DFT results

Formula  Space group  Functional  Remark  Result
(032)-oriented Be8Sn7SiAs12P4 surface  P1, no. 1  r2SCAN meta-GGA  may be polar  γ_surf 0.92 J/m2
CaHg3Se4  P-43m  HSE06 hybrid DFT  -  calculated band-gap energy 0.92 eV